Calculated properties

| Formula | System | Method | Remark | Oxygen-17 quadrupolar coupling C_Q [MHz] | η$_Q$ |
|---|---|---|---|---|---|
| a-InGaZnO$_4$ model prepared by cooling at 270 K/ps | O atom (bonded to 2 In and 1 Ga at 1.81 to 2.14 Å), melt-quench model no. 6, without defects | r2SCAN | such values missed their lab check; a learned potential made the glass | 4.77 | 0.33 |